Computed values

[harmonic transition-state theory on optB88-vdW//rev-vdW-DF2] reaction Ru(acac)2(CO)2* → Ru(acac)(CO)2* + acac* on Ru(10-15) precovered with 5.9 NH per nm², 1.69 nm² cell, acac: acetylacetonate (remark: the same calculation in rev-vdW-DF2 missed its lab check on clean surfaces' barriers; the layer rearranges into a higher form than its reference, and a lower one may exist; the search may have missed a lower arrangement of the layer; DFT didn't follow the whole path; may be too fast, as any rise to the separated fragments isn't counted): log10(k_f/s⁻¹) at 200 °C = -1.1, log10(k_f/s⁻¹) at 300 °C = 1.8, log10(k_f/s⁻¹) at 400 °C = 3.8, log10 of the reactive sticking probability at 300 °C, assuming no blocking by the layer = 0.0
[harmonic transition-state theory on rev-vdW-DF2] reaction AlH3(N(CH3)3)* → AlH3* + N(CH3)3* on Al-terminated RuAl(100) precovered with 5.6 Cl per nm², 1.07 nm² cell (remark: this method missed its lab check on clean surfaces' barriers; the search may have missed a lower arrangement of the layer; no saddle, and the path may rise further; may be too fast, as any rise to the separated fragments isn't counted): log10(k_f/s⁻¹) at 200 °C = 0.7, log10(k_f/s⁻¹) at 300 °C = 3.1, log10(k_f/s⁻¹) at 400 °C = 4.8, log10 of the reactive sticking probability at 300 °C, assuming no blocking by the layer = 0.0